Computed values

Calculations on I41/amd YSi2(103) on P63/mmc MoTe2(0001) with r2SCAN+rVV10 yield a shortest distance across of 3.01 Å and an interface dipole of 0.0662 eV.
Calculations on hexagonal TaB2 (10-12) deposited on cubic Ag2O (110) with r2SCAN+rVV10 yield a shortest distance across of 1.82 Å and an interface dipole of -0.616 eV.
With r2SCAN+rVV10, we obtain for rhombohedral Sb (0001) deposited on tetragonal Y2BiO2 (103) a work of separation of 0.657 J/m², a shortest distance across of 3.16 Å and a contact potential of 0.773 eV.
Calculations on a half-Heusler TmNiSb (110)/cubic Ge (110) stack, fit 2 with r2SCAN+rVV10 with HSE06 band edges (remark: 4f levels left out) yield a valence offset (film less substrate) of -0.358 eV and a conduction offset (film less substrate) of -0.646 eV.
Calculations on a pyrochlore-type La2Zr2O7 (110)/tetragonal CuGaS2 (110) stack with r2SCAN+rVV10 with HSE06 band edges yield a valence offset (film less substrate) of -2.11 eV and a conduction offset (film less substrate) of 1.26 eV.
Calculations on a monoclinic Sr2B2O5 (001)/tetragonal CuGaSe2 (110) stack with r2SCAN+rVV10 with HSE06 band edges yield a valence offset (film less substrate) of -3.55 eV and a conduction offset (film less substrate) of 1.25 eV.
Calculations on LaScO3 (100) (orthorhombic perovskite type) covered by Ag (111) with r2SCAN+rVV10 yield a spacing of 2.23 Å.
Calculations on a-Hf2Ta2O9/4H-SiC with DFT-r2SCAN (remark: a learned potential made the glass) yield an insulator density of 7.56 g/cm³ and an insulator's optical permittivity of 3.90.
With r2SCAN+rVV10, we obtain for face-centered cubic Pt (110) deposited on tetragonal AlInP2 (100) [zincblende (110)] a shortest distance across of 2.28 Å and an interface dipole of 0.448 eV.
Calculations on Cd3Na2Cl8 (R-3m, No. 166) with DFT-r2SCAN yield a bulk modulus of 25 GPa.
Calculations on Fm-3m Rb2O(110) on Pm-3m Ca3SnO(110) with r2SCAN+rVV10 yield a work of separation of 1.13 J/m², a shortest distance across of 2.19 Å and an interface dipole of -1.85 eV.
Calculations on Pm-3m CsCl(110) on Fm-3m BaO(100) with r2SCAN+rVV10 with HSE06 band edges yield a valence offset (film less substrate) of -2.52 eV and a conduction offset (film less substrate) of 0.843 eV.
With r2SCAN+rVV10, we obtain for β-Ta2N (10-10) deposited on MgCu2-type HfMo2 (110), fit 2 a work of separation of 4.59 J/m², a shortest distance across of 2.06 Å and a contact potential of 0.146 eV.
With r2SCAN+rVV10, we obtain for monoclinic SrNb2O6 (101) deposited on hexagonal WSe2 (0001) a work of separation of 0.290 J/m², a shortest distance across of 2.91 Å and an interface dipole of 0.345 eV.
Calculations on Pmc21 ScAlN2(010) [wurtzite (10-10)] on P3221 SiO2(10-11), fit 4 with r2SCAN+rVV10 yield a shortest distance across of 1.71 Å.
With r2SCAN+rVV10, we obtain for hexagonal Mg (0001) deposited on fcc Co (111) a work of separation of 2.71 J/m², a shortest distance across of 2.50 Å and a contact potential of -1.30 eV.
With r2SCAN+rVV10 with HSE06 band edges, we obtain for orthorhombic Ag2SO4 (001) contacted by B2 TmTl (111) (remark: this method failed a lab check: a barrier's change between two metals on one substrate; 4f levels left out) an electron barrier of 1.48 eV and a hole barrier of 1.68 eV.
Calculations on a hexagonal MoS2 (0001)/tetragonal FeF2 (101) stack with r2SCAN+rVV10 with HSE06 band edges yield a valence offset (film less substrate) of 0.420 eV and a conduction offset (film less substrate) of -1.84 eV.
With r2SCAN+rVV10, we obtain for R-3m KLaTe2(10-14) on F-43m CdTe(110) a work of separation of 0.424 J/m², a shortest distance across of 2.92 Å and an interface dipole of -0.909 eV.
With r2SCAN+rVV10 with HSE06 band edges, we obtain for a cubic MgTe2 (100)/tetragonal BaS3 (100) stack, fit 2 a valence offset (film less substrate) of 0.878 eV and a conduction offset (film less substrate) of 0.168 eV.
With r2SCAN+rVV10, we obtain for tetragonal Cu2S (100) deposited on rhombohedral RbLaO2 (10-14) a work of separation of 0.728 J/m², a shortest distance across of 1.81 Å and an interface dipole of 2.01 eV.
With r2SCAN+rVV10, we obtain for tetragonal CuInSe2 (110) deposited on cubic Ge (110) a work of separation of 1.60 J/m², a shortest distance across of 2.31 Å and an interface dipole of -0.00486 eV.
With r2SCAN+rVV10, we obtain for hexagonal PtSb (10-11) deposited on hexagonal YCuO2 (10-10) a shortest distance across of 2.24 Å and an interface dipole of 0.863 eV.
With r2SCAN+rVV10 with HSE06 band edges, we obtain for half-Heusler ZrCoBi (110) contacted by cubic TiN (100) (remark: this method failed a lab check: a barrier's change between two metals on one substrate) an electron barrier of 0.581 eV and a hole barrier of 0.714 eV.
Calculations on layered LiNbO2 (0001) deposited on hexagonal MoSe2 (0001) with r2SCAN+rVV10 yield a work of separation of 0.609 J/m², a shortest distance across of 2.79 Å and an interface dipole of -2.68 eV.
With r2SCAN+rVV10, we obtain for cubic CsPbBr3 (100) deposited on cubic Ge (100) a work of separation of 0.560 J/m², a shortest distance across of 2.56 Å and an interface dipole of -0.352 eV.
Calculations on a trigonal AlPO4 (0001)/hexagonal WSe2 (0001) stack with r2SCAN+rVV10 with HSE06 band edges yield a valence offset (film less substrate) of -3.36 eV and a conduction offset (film less substrate) of 3.07 eV.
Calculations on a hexagonal ScAl3C3 (0001)/hexagonal InGaO3 (10-10) stack, fit 2 with r2SCAN+rVV10 with HSE06 band edges yield a valence offset (film less substrate) of 3.40 eV and a conduction offset (film less substrate) of 0.830 eV.
With r2SCAN+rVV10 with HSE06 band edges, we obtain for a trigonal Er2O2Se (0001)/hexagonal WSe2 (0001) stack (remark: 4f levels left out) a valence offset (film less substrate) of 0.419 eV and a conduction offset (film less substrate) of 1.98 eV.
Calculations on trigonal Rb2PtC2 (11-20) deposited on hexagonal MoTe2 (0001) with r2SCAN+rVV10 yield a work of separation of 0.407 J/m², a shortest distance across of 3.57 Å and an interface dipole of -1.23 eV.
With r2SCAN+rVV10, we obtain for orthorhombic TiSi (110) deposited on rhombohedral CaPdF6 (01-12) a shortest distance across of 1.61 Å and an interface dipole of -2.99 eV.
Calculations on hexagonal NdGa2 (0001) deposited on cubic CoSi2 (111) with r2SCAN+rVV10 yield a work of separation of 2.73 J/m², a shortest distance across of 2.80 Å and a contact potential of -1.90 eV.